{"formula": "KAsF₆ (001) surface", "sg": "C2/m, monoclinic", "case": "slab thickness = 12.6 Å", "xc": "DFT (LDA)", "electron affinity [eV]": 4.33}